Calculated properties

| compound | symmetry | case | functional | remark | binding energy (positive if they attract) [eV] |
|---|---|---|---|---|---|
| Ru | P63/mmc | H-O pair (interstitial H and interstitial O), 96-site supercell, 4.86 Å apart, sharing no host neighbours, H beside 6 Ru, O beside 4 Ru | r2SCAN | not checked against measurements | -0.012 |